At the r2SCAN with semicore states level, an O atom (bonded to 1 Ga and 3 Zn at 1.94 to 2.11 Å) in InGaZnO<sub>4</sub> quenched into the amorphous state at 270 K ps⁻¹ (pristine structure from quench run 7) (remark: such values missed their lab check; a learned potential made the glass) shows a C_Q(¹⁷O) of -2.41 MHz.